Calculated properties

tin-germanium-tellurium-selenium glass (15 at.% Sn, 35 at.% Ge, 35 at.% Te and 15 at.% Se) was studied in r2SCAN+rVV10 (remark: a learned potential made the glass; this method failed its lab check; its conductivities tend to be low), where its AF thermal conductivity at 600 K equals 0.182 W/mK.
germanium-tellurium-selenium glass (26 at.% Ge, 39 at.% Te and 35 at.% Se) was studied in r2SCAN with HSE06's shift (remark: a learned potential made the glass), where its n (λ = 1550 nm) equals 3.251.